Simulation summary

* ZnCl2···SiF2 reactant complex on the gas-phase insertion pathway to Zn(SiClF2)Cl, singlet spin state: ωB97M-V//ωB97X-D3(BJ) (remark: not checked against measurements) enthalpy at 298 K relative to the separated reactants -37.6 kJ/mol
* intermediate complex in the ligand exchange ReCl5 + AlH3 → ReHCl4 + AlH2Cl in the gas phase, triplet, with both the old and the new bonds, off the path: PW6B95-D3(BJ)//ωB97X-D3(BJ) (remark: not checked against measurements; strong spin-orbit coupling is left out) enthalpy at 298 K relative to the separated reactants -156.0 kJ/mol